Simulation summary

crystal, symmetry, theory, result, experiment
SiTe, Cmc21, hybrid DFT (HSE06), calculated least direct gap 1.11 eV; calculated band gap with spin-orbit coupling 0.96 eV, "SiTe (amorphous): optical gap 1.24 eV (mobility edge to mobility edge transition, pump-probe reflectivity)"
PaAlBr4Cl4, I-4, DFT (r2SCAN), density 3.68 g/cm³; energy above competing phases 25 meV/atom; cohesive energy 3.76 eV/atom, -
calcium ferrite-type CaAl2O4, Pnma, G₀W₀@r2SCAN, calculated band gap by G0W0 8.38 eV, -
TiZn4Ge2SiN8, P1, hybrid DFT (HSE06), calculated band gap 4.09 eV, -
Cu4O5, C2, r2SCAN+U+rVV10, bulk modulus 126 GPa, -
Zn2InSbN4, Pmn21, r2SCAN+rVV10, shear modulus 67 GPa; Young's modulus 174 GPa, -
Sn6GaCd6Ag14GdTe14Se14, P1, r2SCAN+rVV10, bulk modulus 43 GPa, -
half-Heusler PtMgSb(331) surface, F-43m, DFT (r2SCAN), surface energy 0.99 J/m², -